Calculated properties

1. W (110), bare, reaction HfCp(NMe2)3 → C11H22HfN3* + H* (by C-H scission; HfCp(NMe2)3 = (cyclopentadienyl)tris(dimethylamido)hafnium) at a full inhibitor layer of butyl(dimethylamino)dimethylsilane (bound by SiMe2(nBu)(NMe2) → SiC8H20N* + ½ H2; 2.0 per nm²), 1.48 nm² cell: r2SCAN+rVV10 (remark: not checked against measurements) energy of the transition state with respect to the separated reactants 0.65 eV, activation barrier from the adsorbed state 1.64 eV, E_TS(inhibited) − E_TS(uninhibited), each at its best site 3.86 eV
2. organosilica glass (SiCOH) with equimolar CH3 and Si (model composition Si22C22O33H66), reaction Si-O + H2O → Si-OH + H-O of one molecule with one Si-O bond, at one 1.62 Å bond picked as typical, with the attacked Si bonded to 3 O and 1 C, and the leaving O to 2 Si at an angle of 168° to the bond: PBE0-D3(BJ) on r2SCAN+rVV10 geometries (remark: barely checked against measurements; the glass is a bond-switching model; probably about 0.2 eV too low, to judge by coupled cluster on molecules) E(TS) − E(free molecule) − E(empty glass) 1.29 eV, E_act with respect to the molecule's most favorable state next to the bond 1.43 eV
3. methyl-functionalized amorphous SiO2 (model of SiOCH) with 2.8 Si-CH3/nm² and 1.4 OH/nm², reaction O-[C4H12NSi]* + Ru(acac)3 → O-Ru(acac)2* + [C4H12NSi]acac (Ru(acac)3 = tris(acetylacetonato)ruthenium) at a full inhibitor layer of bis(dimethylamino)dimethylsilane (bound by SiMe2(NMe2)2 + H* → SiC4H12N* + C2H7N; 0.7 per nm²), 1.45 nm² cell: HSE06-D3(BJ)//r2SCAN+rVV10 (remark: not checked against measurements; a higher saddle may lie on the way; one patch of a glass that a learned potential made; the slab may have a lower form) energy of the transition state with respect to the separated reactants 2.66 eV
4. Mo (110), bare, reaction [C4H7O]* + Hf(NMe2)4 → NMe2* + [C4H7O]Hf(NMe2)3* (Hf(NMe2)4 = tetrakis(dimethylamido)hafnium) at a full inhibitor layer of butanal (bound by butanal → C4H7O* + ½ H2; 5.9 per nm²), 1.54 nm² cell: r2SCAN+rVV10 (remark: not checked against measurements; from a constrained structure, not a true saddle) energy of the transition state with respect to the separated reactants 5.29 eV, activation barrier from the adsorbed state 5.90 eV
5. bare Ru(0001), reaction [C2H3O2]* + Ru(tmm)(CO)3 → [C2H3O2]Ru(tmm)(CO)2* + CO (Ru(tmm)(CO)3 = tricarbonyl(trimethylenemethane)ruthenium) at a full inhibitor layer of acetic acid (bound by AcOH → C2H3O2* + ½ H2; 7.6 per nm²), 1.57 nm² cell: optB88-vdW//r2SCAN+rVV10 (remark: not checked against measurements; an unconfirmed saddle) energy of the transition state with respect to the separated reactants 1.78 eV, activation barrier from the adsorbed state 2.26 eV
6. amorphous Al2O3 surface with an OH density of 7.2 nm⁻², reaction O-H* + AlMe2(OiPr) → O-AlMe(OiPr)* + CH4 (AlMe2(OiPr) = isopropoxodimethylaluminium) at a full inhibitor layer of acetic acid (bound by AcOH + OH* → C2H3O2* + H2O; 5.4 per nm²), less one molecule per cell,, 1.11 nm² cell: rev-vdW-DF2//r2SCAN+rVV10 (remark: not checked against measurements; one patch of a glass that a learned potential made; the reference layer relaxed to a lower form; the slab has a lower form) energy of the transition state with respect to the separated reactants 0.19 eV, activation barrier from the adsorbed state 1.59 eV, E_TS(inhibited) − E_TS(uninhibited), each at its best site 1.79 eV, final-state energy with products adsorbed, relative to reactants at infinite separation -0.44 eV, energy of the separated products relative to the separated reactants -0.78 eV
7. amorphous HfO2 surface with an OH density of 6.7 nm⁻², reaction HfCl4 → HfCl3* + Cl* at a full inhibitor layer of (dimethylamino)trimethylsilane (bound by SiMe3(NMe2) + H* → SiC3H9* + C2H7N; 2.5 per nm²), 1.19 nm² cell: ωB97M-V//r2SCAN+rVV10 (remark: not checked against measurements; a higher saddle may lie on the way; from a constrained structure, not a true saddle; one patch of a glass that a learned potential made) energy of the transition state with respect to the separated reactants -1.42 eV, activation barrier from the adsorbed state 0.16 eV, E_TS(inhibited) − E_TS(uninhibited), each at its best site 1.13 eV
8. Cu (111), bare, reaction [C2H2N3]* + HfCp(NMe2)3 → NMe2* + [C2H2N3]Hf(C5H5)(NMe2)2* (HfCp(NMe2)3 = (cyclopentadienyl)tris(dimethylamido)hafnium) at a full inhibitor layer of 1,2,4-triazole (bound by triazole → C2H2N3* + ½ H2; 5.4 per nm²), 1.48 nm² cell: optB88-vdW//r2SCAN+rVV10 (remark: not checked against measurements; a structure isn't fully relaxed; from a constrained structure, not a true saddle) energy of the transition state with respect to the separated reactants 1.48 eV, activation barrier from the adsorbed state 3.05 eV
9. β-Si3N4(0001) with 6.0 OH and 6.0 NH per nm², reaction O-H* + Ru(acac)3 → O-Ru(acac)2* + Hacac (Ru(acac)3 = tris(acetylacetonato)ruthenium), 1.50 nm² cell: optB88-vdW//r2SCAN+rVV10 (remark: r2SCAN+rVV10 missed its lab check on barriers; the saddle covers only part of the step; the slab has a lower form) energy of the transition state with respect to the separated reactants -0.17 eV
10. organosilicate glass (SiCOH) with CH2 as a quarter of its bridges (modelled as Si32C16O48H32), reaction Si-C + H2O → Si-OH + H-C of one molecule with one Si-C bond, lowest found in a search over such bonds: r2SCAN+rVV10 (remark: barely checked against measurements; the glass is a bond-switching model; probably about 0.2 eV too low, to judge by coupled cluster on molecules) E(TS) − E(free molecule) − E(empty glass) 1.47 eV
11. amorphous hydrogenated silicon carbonitride (a-SiCN:H) containing 39 at.% hydrogen (Si36N22C28H54 model), reaction Si-N + HCl → Si-Cl + H-N of one molecule with one Si-N bond, at one 1.77 Å bond picked as typical, with the attacked Si bonded to 3 N and 1 C, and the leaving N to 3 Si at angles of 118° and 122° to the bond: r2SCAN+rVV10 (remark: barely checked against measurements; the glass is a bond-switching model; probably about 0.2 eV too low, to judge by coupled cluster on molecules; the highest of 2 saddles) E(TS) − E(free molecule) − E(empty glass) 0.31 eV
12. amorphous GeS2, reaction Ge-S + HF → Ge-F + H-S of one molecule with one Ge-S bond, lowest found in a search over such bonds: r2SCAN on r2SCAN+rVV10 geometries (remark: barely checked against measurements; a learned potential made the glass; probably about 0.2 eV too low, to judge by coupled cluster on molecules; the molecule may have easier ways to react; includes a lasting rearrangement of the glass; a higher saddle may lie on the way) E(TS) − E(free molecule) − E(empty glass) 0.16 eV
13. a-MoO3 surface (4.1 OH nm⁻²) representing the native oxide of molybdenum, reaction Mo(cht)(CO)3 → Mo(cht)(CO)2* + CO (Mo(cht)(CO)3 = tricarbonyl(cycloheptatriene)molybdenum), 1.46 nm² cell: optB88-vdW//r2SCAN+rVV10 (remark: r2SCAN+rVV10 missed its lab check on barriers; from a constrained structure, not a true saddle; one patch of a glass that a learned potential made) energy of the transition state with respect to the separated reactants -1.05 eV
14. bare (001) face of TiSi2 in the C54 structure (Strukturbericht notation), reaction [C2H3O2]* + Hf(NMe2)4 → NMe2* + [C2H3O2]Hf(NMe2)3* (Hf(NMe2)4 = tetrakis(dimethylamido)hafnium) at a full inhibitor layer of acetic acid (bound by AcOH → C2H3O2* + H*; 3.2 per nm²), less one molecule per cell,, 1.57 nm² cell: r2SCAN+rVV10 (remark: not checked against measurements; an unconfirmed saddle; the slab has a lower form) energy of the transition state with respect to the separated reactants -0.29 eV, activation barrier from the adsorbed state 1.40 eV
15. monoclinic ZrO2(-111), hydroxylated (4.5 bridging OH per nm²), reaction O-H* + Ru(EtCp)2 → O-Ru(EtCp)* + EtCpH (Ru(EtCp)2 = bis(ethylcyclopentadienyl)ruthenium) at a full inhibitor layer of (dimethylamino)trimethylsilane (bound by SiMe3(NMe2) + H* → SiC3H9* + C2H7N; 3.0 per nm²), less one molecule per cell,, 1.33 nm² cell: optB88-vdW//r2SCAN+rVV10 (remark: not checked against measurements) energy of the transition state with respect to the separated reactants 1.79 eV, activation barrier from the adsorbed state 2.99 eV, E_TS(inhibited) − E_TS(uninhibited), each at its best site 1.26 eV, final-state energy with products adsorbed, relative to reactants at infinite separation 1.06 eV, energy of the separated products relative to the separated reactants 0.83 eV
16. amorphous TiO2 with 4.1 OH per nm², reaction Ru(tmm)(CO)3 → Ru(tmm)(CO)2* + CO (Ru(tmm)(CO)3 = tricarbonyl(trimethylenemethane)ruthenium) at a full inhibitor layer of acetic acid (bound by AcOH + OH* → C2H3O2* + H2O; 4.1 per nm²), 1.46 nm² cell: HSE06-D3(BJ)//r2SCAN+rVV10 (remark: not checked against measurements; an unconfirmed saddle; one patch of a glass that a learned potential made) energy of the transition state with respect to the separated reactants 1.05 eV, activation barrier from the adsorbed state 1.95 eV, E_TS(inhibited) − E_TS(uninhibited), each at its best site 0.25 eV
17. TiN (100), bare, reaction MoOCl4 → MoOCl3* + Cl* at a full inhibitor layer of acetylacetone (enol) (bound by Hacac → C5H7O2* + ½ H2; 3.4 per nm²), less one molecule per cell,, 1.78 nm² cell: r2SCAN+rVV10 (remark: not checked against measurements; from a constrained structure, not a true saddle; its electronic state is in doubt) energy of the transition state with respect to the separated reactants -3.37 eV, E_TS(inhibited) − E_TS(uninhibited), each at its best site 2.09 eV
18. amorphous InGaZnO4 surface with an OH density of 6.9 nm⁻², reaction O-H* + HfCl4 → O-HfCl3* + HCl at a full inhibitor layer of butanethiol (bound by BuSH + OH* → C4H9S* + H2O; 5.2 per nm²), less one molecule per cell,, 1.16 nm² cell: rev-vdW-DF2//r2SCAN+rVV10 (remark: not checked against measurements; from a constrained structure, not a true saddle; one patch of a glass that a learned potential made; the slab has a lower form; the true top may be higher) energy of the transition state with respect to the separated reactants 0.01 eV, activation barrier from the adsorbed state 0.66 eV, E_TS(inhibited) − E_TS(uninhibited), each at its best site 1.45 eV
19. phosphosilicate glass with one P to eight Si (modelled as Si32P4O74), reaction Si-O + HF → Si-F + H-O of one molecule with one Si-O bond, at one 1.62 Å bond picked as typical, with the attacked Si bonded to 4 O, and the leaving O to 2 Si at an angle of 148° to the bond: r2SCAN+rVV10 (remark: barely checked against measurements; the glass is a bond-switching model; probably about 0.2 eV too low, to judge by coupled cluster on molecules) E(TS) − E(free molecule) − E(empty glass) 1.05 eV, E_act with respect to the molecule's most favorable state next to the bond 1.41 eV
20. hydrogenated amorphous silicon, with 10% H (modelled as H12Si108), reaction Si-H + H2O → Si-OH + H2 of one molecule with one Si-H bond, at one 1.5 Å bond picked for a low transition state, with the attacked Si bonded to H at 1.50, Si at 2.32, Si at 2.37 and Si at 2.38 Å, and the leaving H to 1 Si: PBE0-D3(BJ) on r2SCAN+rVV10 geometries (remark: barely checked against measurements; a learned potential made the glass; other bonds change too; some cells of the glass have a lower form; probably about 0.2 eV too low, to judge by coupled cluster on molecules) E(TS) − E(free molecule) − E(empty glass) 1.48 eV
21. amorphous Ta2O5, reaction Ta-O + H2O → Ta-OH + H-O of one molecule with one Ta-O bond, mean over 3 typical bonds: r2SCAN+rVV10 (remark: barely checked against measurements; a learned potential made the glass; probably about 0.2 eV too low, to judge by coupled cluster on molecules; the search is unsure in glasses with a metal; at some sites the attacked bond doesn't fully break; at some sites a higher saddle may lie on the way) E(TS) − E(free molecule) − E(empty glass) 0.99 eV
22. amorphous carbon-doped silicon oxide (SiCOH) with a methyl/Si molar ratio of two thirds (represented by Si27C18O45H54), reaction Si-CH3 + H2 → Si-H + CH4 of one molecule with one Si-CH3 bond, at one 1.84 Å bond picked for a low product, with the attacked Si bonded to 3 O and 1 C, and the leaving C to 3 H and 1 Si at angles of 107°, 112° and 113° to the bond: rev-vdW-DF2 on r2SCAN+rVV10 geometries (remark: barely checked against measurements; the glass is a bond-switching model; other bonds change too; probably about 0.2 eV too low, to judge by coupled cluster on molecules) E(TS) − E(free molecule) − E(empty glass) 2.98 eV, E_act with respect to the molecule's most favorable state next to the bond 2.96 eV
23. borophosphosilicate glass with three B and two P to 14 Si (modelled as Si28B6P4O75), reaction Si-O + NH3 → Si-NH2 + H-O of one molecule with one Si-O bond, at one 1.61 Å bond picked as typical, with the attacked Si bonded to 4 O, and the leaving O to 2 Si at an angle of 150° to the bond: rev-vdW-DF2 on r2SCAN+rVV10 geometries (remark: barely checked against measurements; the glass is a bond-switching model; probably about 0.2 eV too low, to judge by coupled cluster on molecules) E(TS) − E(free molecule) − E(empty glass) 1.84 eV
24. amorphous WO3 slab with a surface OH density of 4.1 per nm², modeling the native oxide on tungsten, reaction O-H* + HfCl4 → O-HfCl3* + HCl at a full inhibitor layer of acetic acid (bound by AcOH + OH* → C2H3O2* + H2O; 3.4 per nm²), less one molecule per cell,, 1.46 nm² cell: r2SCAN+rVV10 (remark: not checked against measurements; one patch of a glass that a learned potential made) energy of the transition state with respect to the separated reactants -0.59 eV, E_TS(inhibited) − E_TS(uninhibited), each at its best site 0.23 eV, final-state energy with products adsorbed, relative to reactants at infinite separation -0.63 eV
25. clean Si0.5Ge0.5(100)-p(2×2) with buckled dimers, reaction SiH2Cl2 → SiH2Cl* + Cl*, 1.22 nm² cell: HSE06-D3(BJ)//r2SCAN+rVV10 (remark: r2SCAN+rVV10 missed its lab check on barriers; a lower path may exist; one random arrangement of the alloy) energy of the transition state with respect to the separated reactants -0.49 eV
26. H/Si(100)-(2×1) at one H per dimer atom, reaction MoO2Cl2 → MoOCl2* + O*, 1.18 nm² cell: r2SCAN+rVV10 (remark: this method missed its lab check on barriers; a spin crossing wasn't calculated; a structure isn't fully relaxed; the path was followed in a higher electronic state) energy of the transition state with respect to the separated reactants 0.69 eV